Computed values

Task: estimate the WC result for a 2D sheet of SnTaS2Se2 (space group P2/m) (1 layer).
Answer: density of states within about 0.2 eV of the Fermi level 0.385 states/eV per atom

Q: What does DFT-r2SCAN give for the (11-20) surface of WC-type MoN (space group P-6m2) (5.7 Å film)?
A: The density of states within about 0.2 eV of the Fermi level is 0.374 states/eV per atom.

Task: estimate the DFT-PBEsol result for the (111) surface plane of FeCo3 (space group Pm-3m) (4.0 Å film) (remark: doubtful).
Answer: density of states within about 0.2 eV of the Fermi level 1.357 states/eV per atom

Task: estimate the DFT-r2SCAN result for the (010) surface plane of In2Pd (space group I4/mmm) (7.3 Å film) (remark: doubtful).
Answer: density of states within about 0.2 eV of the Fermi level 0.318 states/eV per atom